Q: What does r2SCAN+rVV10 give for an YAgOSe(11-20) slab (#166) (7.9 Å thick layer)?
A: The ionization energy is 5.26 eV.

Q: What does MACE-MPA-0 (machine-learned potential) give for TaVCr$_2$W$_2$Mo$_2$ (#115)?
A: The energy relative to the composition-weighted average of TaVW$_4$Mo$_2$ and TaVCr$_4$Mo$_2$ in their P-4m2 forms is 28.86 meV atom⁻¹.

Q: What does DFT (PBEsol) give for a Ni$_5$Cu(110) slab (#123) (3.5 Å thick layer)?
A: The electron work function is 5.09 eV.

Q: What does HISS+SOC give for the (100) surface of Na2UO4 (Pbam) (11.4 Å film) (remark: doubtful: the k-points may have missed a band edge, or a crossing of bands)?
A: The computed VBM–CBM gap is 4.26 eV.

Task: estimate the hybrid DFT (HSE06) result for the (11-20) surface of CuAlF6 (R-3) (9.7 Å film).
Answer: maximum local spin moment 1.293 Bohr magnetons

Task: estimate the SevenNet-l3i5 (machine-learned potential) result for GaSn$_2$Bi (#122).
Answer: K$_0$ 28 GPa

Q: What does EV93 give for a LiAs(001) slab (#14) (9.4 Å thick layer)?
A: The electron affinity χ is 2.57 eV.

Q: What does r2SCAN+rVV10 give for Ni$_7$As$_2$Te (#139)?
A: The DOS near E$_F$ (about ±0.2 eV) is 0.673 states/eV per atom.

Q: What does MS1 give for MgVO$_3$ (#63)?
A: The electron effective mass is 2.25 m_e.

Q: What does WC give for Li$_2$AgAsSe$_4$ (#121) (remark: doubtful: it includes the strain energy of another functional's geometry)?
A: The formation enthalpy is -0.46 eV/atom.

Q: What does optB88-vdW give for a (001) film of La3Ga2Ge4 (about 8 Å thick (on the ordered crystal's own axes), with Zn for the outermost Ga)?
A: The electron work function is 3.83 eV.

Q: What does r2SCAN+D3(BJ)-ATM give for Cu at the Zn position (site 4 of 4) in Hg$_2$Zn$_4$STe$_5$ (#1) (1 out of 12) (remark: doubtful: it includes the strain energy of another functional's geometry)?
A: The substitution energy is 1.34 eV.

Task: estimate the DFT (PBEsol) result for Cs$_2$LiAgBr$_3$Cl (#99).
Answer: single-crystal elastic constant C44 3.79 GPa, highest phonon frequency at q = 0 for the cell used in the calculation 385.0 1/cm, median optical transition energy E$_{med}$ 7.999 eV and Poisson's ratio (Voigt–Reuss–Hill average) 0.361

Task: estimate the DFT-LDA result for a neutral Zr interstitial in Sc2ZrAl5 (I4/mmm) (32-atom cell).
Answer: DOS near E$_F$ (about ±0.4 eV) 0.575 states/eV per atom

Q: What does DFT (r2SCAN) give for In at the Sc position (site 2 of 2) in ordered Sc$_{0.8}$Ga$_{0.2}$N (#139) (1 out of 20)?
A: The substitution energy is 4.79 eV.

Q: What does PET-OMAD-S (machine-learned potential) give for BaLaNiO4 (Cmcm)?
A: The Voigt–Reuss–Hill shear modulus is 49.84 GPa, the Young's modulus (Voigt–Reuss–Hill average) is 132.2 GPa, the highest phonon frequency at q = 0 for the cell used in the calculation is 534.1 1/cm, the Poisson's ratio (Voigt–Reuss–Hill average) is 0.327, the isotropic aggregate V$_P$ is 5.274 km/s and the aggregate shear-wave velocity V$_S$ is 2.676 km/s.